KSnBr2F (Imm2)
functional: r2SCAN+rVV10
energy of formation: -1.8 eV/atom

LiF (Cmc21)
functional: r²SCAN
energy of formation: -3.1 eV/atom
observed: LiF (Fm-3m): formation enthalpy = -616 kJ/mol (298 K)

LaPt2Al3 (P6/mmm)
functional: r2SCAN+rVV10
energy of formation: -1.0 eV/atom

double perovskite Ba2MgWO6 (Fm-3m)
functional: r2SCAN+U
energy of formation: -3.0 eV/atom

RbIrPbH6 (F-43m)
functional: GGA-PBEsol
energy of formation: -0.1 eV/atom

AlSn4Ta3O13 (P1)
functional: r²SCAN
energy of formation: -2.5 eV/atom

Li7NiMo2O10 (P1)
functional: r2SCAN+U
energy of formation: -2.1 eV/atom

Ra2SrHf3O9 (P63/mmc)
functional: r²SCAN
energy of formation: -3.5 eV/atom